Simulation summary

According to r²SCAN+rVV10, Bi2In3S7 (space group Cmc21) has a shear modulus of 16 GPa and a Young's modulus of 44 GPa. According to r²SCAN, olivine-type LiInSiO4 has a shear modulus of 64 GPa and a Young's modulus of 161 GPa. According to r²SCAN+U, TiV2O4 (space group Fd-3m) has a shear modulus of 68 GPa and a Young's modulus of 181 GPa. According to r²SCAN, Sc4SiN3 (space group P63/mmc) has a shear modulus of 124 GPa and a Young's modulus of 298 GPa. According to r²SCAN, Ca5Au3 (space group I4/mcm) has a shear modulus of 16 GPa and a Young's modulus of 42 GPa. At the r²SCAN level, BaZr4S8 (space group R-3m) shows a shear modulus of 26 GPa and a Young's modulus of 64 GPa. According to r²SCAN, BaSr2Ga4 (space group Immm) has a shear modulus of 21 GPa and a Young's modulus of 53 GPa. At the r²SCAN level, Fe6Ni5Rh (space group Cmmm) shows a shear modulus of 73 GPa and a Young's modulus of 195 GPa.